Computed values

Within harmonic transition-state theory on optB88-vdW//rev-vdW-DF2, H atom transfer from adsorbed CH₃OH to the Si-terminated NiSi₂(111) surface, leaving CH₃O* (remark: the same calculation in rev-vdW-DF2 missed its lab check on barriers) is found to have a log10 k_fwd (s⁻¹) at 200 °C of 10.2, a log10 k_fwd (s⁻¹) at 300 °C of 10.6, a log10 k_fwd (s⁻¹) at 400 °C of 10.9, a log10 kb (s⁻¹ per site, unit coverages) at 300 °C of -0.7 and a log10 of the reactive sticking coefficient at 300 °C of -1.6.

A defect pair of C substituting for Si and C substituting for Si in beta-Si₃N₄ (charge -4, C1 but nearly Cs symmetry, atom: the defect's C nearest to C, with 1 C and 2 N as neighbours) was studied in r2SCAN (remark: the structure may be metastable in r2SCAN; further local modes may be missing), where its Einstein frequency along the stiffest axis (all other atoms fixed) equals 1359 cm⁻¹, its Einstein-oscillator wavenumber ν̃_E for one atom vibrating along its second-stiffest axis in an otherwise rigid lattice equals 960 cm⁻¹ and its Einstein wavenumber along the softest principal axis (all other atoms fixed) equals 492 cm⁻¹.